DFT results

When La2BiAsO6 [Cmc21] is calculated with r2SCAN shifted to the HSE06 gap, the refractive index n_a at 589 nm is 2.16, the index of refraction for b-polarized light (589 nm) is 2.14 and the refractive index at 589 nm for light polarized along c is 2.11.
We ran r2SCAN+rVV10 on Sr2Au2Bi3 [C2/m] and found that its CIELAB lightness L* is 79, its redness (a*) is 1, its CIELAB b* is 3 and its colour coordinate C* (CIELAB) is 3.